{"compound": "monoclinic Hf3ZrSe5Te3", "space_group": "Pm", "method": "hybrid DFT (HSE06)", "calculated gap between filled and empty levels [eV]": 0.000}